Computed values

We ran EAM (force field) on Pd3Ag3Au2 (space group P4mm, #99) (remark: without LO-TO splitting) and found that its highest zone-center phonon is 182 cm-1.